First-principles data

crystal  system  method  remark  result
am-InGaZnO4  Zn atom (neighbours O at 1.97, 2.01, 2.16 and 2.18 Å; nearest metal Ga at 2.68 Å; 1.9 Å from the defect) at an O vacancy holding one H (charge 0; as H on metal; the missing O was bonded to 1 In, 1 Ga and 1 Zn; nearest metals Ga at 1.9 Å, Zn at 1.9 Å, In at 2.5 Å, Ga at 2.6 Å and In at 2.9 Å)  HSE06 on r2SCAN geometries  a learned potential made the glass; it may ionize in a larger cell; this form is never the stable one in HSE06  net s spin on the atom (in its PAW sphere) 0.031 electrons; net p spin on the atom (in its PAW sphere) 0.035 electrons; net d spin on the atom (in its PAW sphere) 0.015 electrons
am-Ga2O3  O atom (neighbours Ga at 1.83 Å (which has 5 O), Ga at 1.83 Å (4 O), Ga at 1.93 Å (4 O); 2.93 Å from the defect) at an O vacancy holding one H (charge 0; as H on metal; the missing O was bonded to 3 Ga; nearest metals Ga at 1.6 Å, Ga at 1.8 Å, Ga at 2.3 Å, Ga at 3.3 Å and Ga at 3.7 Å)  HSE06 on r2SCAN geometries  a learned potential made the glass; this form is never the stable one in HSE06  net s spin on the atom (in its PAW sphere) 0.011 electrons; net p spin on the atom (in its PAW sphere) 0.039 electrons
In-Ga-Zn oxide (amorphous, 4:2:3 metal atomic ratio)  O atom (neighbours Ga at 1.97 Å (which has 6 O), In at 2.10 Å (5 O), In at 2.11 Å (4 O); 3.18 Å from the defect) at an O vacancy with one H 3.1 Å away (charge 0; as H on metal; the missing O was bonded to 1 In, 1 Ga and 2 Zn; the metals nearest to the vacant site are Zn at 1.9 Å, In at 2.2 Å, In at 2.4 Å, Ga at 2.7 Å and Ga at 3.4 Å)  HSE06 on r2SCAN geometries  a learned potential made the glass; it may ionize in a larger cell; this form is never the stable one in HSE06  net s spin on the atom (in its PAW sphere) 0.008 electrons; net p spin on the atom (in its PAW sphere) 0.050 electrons
In-Ga-Zn oxide (amorphous, 1:4:1 metal atomic ratio)  O atom (neighbours Ga at 1.91 Å (which has 5 O), Ga at 1.98 Å (4 O), Ga at 1.99 Å (6 O), Zn at 2.31 Å (5 O); 2.92 Å from the defect) at an O vacancy holding one H (charge 0; as H on metal; the missing O was bonded to 2 Ga; nearest metals Ga at 1.7 Å, Ga at 2.1 Å, Ga at 2.7 Å, Zn at 2.8 Å and Zn at 3.1 Å)  LAK on r2SCAN geometries  a learned potential made the glass; it may ionize in a larger cell; this form is never the stable one in HSE06  net s spin on the atom (in its PAW sphere) 0.006 electrons; net p spin on the atom (in its PAW sphere) 0.053 electrons
gallium zinc oxide (amorphous, 1 Ga per 5 Zn)  Zn atom (neighbours O at 1.95, 1.99 and 2.01 Å; H at 1.74 Å; nearest metal Zn at 2.89 Å; 1.74 Å from the defect) at an O vacancy holding one H (charge 0; as H on metal; the missing O was bonded to 1 Ga and 2 Zn; nearest metals Ga at 1.6 Å, Zn at 1.9 Å, Zn at 1.9 Å, Zn at 2.9 Å and Ga at 3.2 Å)  LAK on r2SCAN geometries  a learned potential made the glass; it may ionize in a larger cell; this form is never the stable one in HSE06  net s spin on the atom (in its PAW sphere) -0.005 electrons; net p spin on the atom (in its PAW sphere) -0.001 electrons; net d spin on the atom (in its PAW sphere) 0.020 electrons
indium gallium oxide (amorphous, 1 In per 5 Ga)  Ga atom (neighbours O at 1.85, 1.85 and 1.85 Å; nearest metal Ga at 2.78 Å; 1.99 Å from the defect) with the most spin in its sphere at an O vacancy (charge +1; the missing O was bonded to 3 Ga; nearest metals Ga at 1.9 Å, Ga at 2.0 Å, Ga at 2.4 Å, Ga at 2.9 Å and In at 3.7 Å)  r2SCAN  a learned potential made the glass; this form is never the stable one in HSE06  net s spin on the atom (in its PAW sphere) 0.068 electrons; net p spin on the atom (in its PAW sphere) 0.085 electrons; net d spin on the atom (in its PAW sphere) 0.008 electrons
In-Ga-Zn oxide (amorphous, 3:1:1 metal atomic ratio)  In atom (neighbours O at 2.07, 2.07, 2.11, 2.16 and 2.23 Å; nearest metal In at 3.21 Å; 4.39 Å from the defect) at an O vacancy with one H 2.4 Å away (charge 0; as H on metal; the missing O was bonded to 3 In and 1 Ga; the metals nearest to the vacant site are Ga at 1.6 Å, In at 2.3 Å, In at 2.5 Å, In at 3.6 Å and Ga at 3.8 Å)  HSE06 on r2SCAN geometries  a learned potential made the glass; it may ionize in a larger cell; this form is never the stable one in HSE06  net s spin on the atom (in its PAW sphere) 0.005 electrons; net p spin on the atom (in its PAW sphere) 0.001 electrons; net d spin on the atom (in its PAW sphere) 0.001 electrons
In-Ga-Zn oxide (amorphous, 2:3:1 metal atomic ratio)  In atom (neighbours O at 2.08, 2.11, 2.13, 2.25, 2.31 and 2.35 Å; nearest metal Ga at 3.00 Å; 6.2 Å from the defect) at an O vacancy holding one H (charge 0; as H on metal; the missing O was bonded to 1 In, 2 Ga and 1 Zn; nearest metals Ga at 1.8 Å, Ga at 2.2 Å, In at 2.4 Å, Zn at 2.9 Å and Ga at 3.6 Å)  r2SCAN  a learned potential made the glass; it may ionize in a larger cell; this form is never the stable one in HSE06  net s spin on the atom (in its PAW sphere) 0.004 electrons; net p spin on the atom (in its PAW sphere) 0.001 electrons; net d spin on the atom (in its PAW sphere) 0.000 electrons
In-Ga-Zn oxide (amorphous, 1:2:1 metal atomic ratio)  H atom (no metal; nearest O at 2.42 and 2.93 Å; H at 0.748 Å) at an O vacancy with two H 2.4 and 2.7 Å away (charge +1; as H2; the missing O was bonded to 1 In, 1 Ga and 1 Zn; the metals nearest to the vacant site are Ga at 2.0 Å, Zn at 2.0 Å, In at 2.9 Å, Ga at 3.1 Å and Ga at 3.2 Å)  LAK on r2SCAN geometries  a learned potential made the glass; this form is never the stable one in HSE06  net s spin on the atom (in its PAW sphere) 0.001 electrons
amorphous In-Zn oxide (In:Zn = 2:1)  In atom (neighbours O at 2.00, 2.13, 2.15, 2.17 and 2.17 Å; nearest metal Zn at 2.98 Å; 4.38 Å from the defect) at an O vacancy holding one H (charge 0; as H on metal; the missing O was bonded to 3 In; nearest metals In at 2.1 Å, In at 2.2 Å, In at 2.8 Å, In at 2.9 Å and In at 3.5 Å)  HSE06 on r2SCAN geometries  a learned potential made the glass; the structure isn't a minimum in HSE06; this form is never the stable one in HSE06  net s spin on the atom (in its PAW sphere) -0.001 electrons; net p spin on the atom (in its PAW sphere) -0.001 electrons; net d spin on the atom (in its PAW sphere) 0.000 electrons
indium zinc oxide (amorphous, 1 In per 2 Zn)  In atom (neighbours O at 2.07, 2.15, 2.17, 2.17 and 2.24 Å; nearest metal Zn at 2.85 Å; 4.38 Å from the defect) at an O vacancy with one H 2.0 Å away (charge 0; as H on metal; the missing O was bonded to 2 In and 2 Zn; the metals nearest to the vacant site are Zn at 1.9 Å, In at 2.0 Å, In at 2.2 Å, Zn at 3.0 Å and Zn at 3.3 Å)  LAK on r2SCAN geometries  a learned potential made the glass; it may ionize in a larger cell; this form is never the stable one in HSE06  net s spin on the atom (in its PAW sphere) 0.001 electrons; net p spin on the atom (in its PAW sphere) 0.000 electrons; net d spin on the atom (in its PAW sphere) 0.000 electrons
indium zinc oxide (amorphous, 5 In per 1 Zn)  O atom (neighbours In at 2.03 Å (which has 5 O), In at 2.08 Å (4 O), In at 2.16 Å (6 O); 3.38 Å from the defect) at an O vacancy holding one H (charge 0; as H on metal; the missing O was bonded to 3 In; nearest metals In at 2.1 Å, In at 2.1 Å, In at 2.2 Å, In at 3.1 Å and Zn at 3.5 Å)  r2SCAN  a learned potential made the glass; the structure isn't a minimum in HSE06; it may ionize in a larger cell; this form is never the stable one in HSE06  net s spin on the atom (in its PAW sphere) 0.007 electrons; net p spin on the atom (in its PAW sphere) 0.103 electrons
gallium zinc oxide (amorphous, 1 Ga per 2 Zn)  Ga atom (neighbours O at 1.82, 1.83, 1.85 and 1.85 Å; nearest metal Zn at 2.74 Å; 4.88 Å from the defect) at an O vacancy holding one H (charge 0; as H on metal; the missing O was bonded to 2 Ga and 1 Zn; nearest metals Zn at 1.6 Å, Ga at 1.9 Å, Ga at 2.1 Å, Zn at 3.1 Å and Zn at 3.5 Å)  HSE06 on r2SCAN geometries  a learned potential made the glass; this form is never the stable one in HSE06  net s spin on the atom (in its PAW sphere) 0.003 electrons; net p spin on the atom (in its PAW sphere) 0.005 electrons; net d spin on the atom (in its PAW sphere) 0.002 electrons
In-Ga-Zn oxide (amorphous, 2:1:2 metal atomic ratio)  In atom (neighbours O at 2.05, 2.08, 2.18 and 2.24 Å; H at 2.23 Å; nearest metal In at 3.13 Å; 1.89 Å from the defect) at an O vacancy with one H 3.6 Å away (charge 0; as H on metal; the missing O was bonded to 1 In, 1 Ga and 1 Zn; the metals nearest to the vacant site are In at 1.9 Å, In at 2.0 Å, In at 2.1 Å, In at 3.3 Å and In at 3.8 Å)  r2SCAN  a learned potential made the glass; this form is never the stable one in HSE06  net s spin on the atom (in its PAW sphere) 0.023 electrons; net p spin on the atom (in its PAW sphere) 0.039 electrons; net d spin on the atom (in its PAW sphere) 0.019 electrons
indium gallium oxide (amorphous, 2 In per 1 Ga)  In atom (neighbours O at 2.13, 2.14, 2.17, 2.20, 2.24 and 2.62 Å; nearest metal Ga at 3.01 Å; 4.86 Å from the defect) at an O vacancy holding one H (charge 0; as H on metal; the missing O was bonded to 2 In and 2 Ga; nearest metals Ga at 1.9 Å, Ga at 2.1 Å, In at 2.2 Å, In at 2.6 Å and Ga at 3.4 Å)  HSE06 on r2SCAN geometries  a learned potential made the glass; the structure isn't a minimum in HSE06; it may ionize in a larger cell; this form is never the stable one in HSE06  net s spin on the atom (in its PAW sphere) 0.005 electrons; net p spin on the atom (in its PAW sphere) 0.002 electrons; net d spin on the atom (in its PAW sphere) 0.001 electrons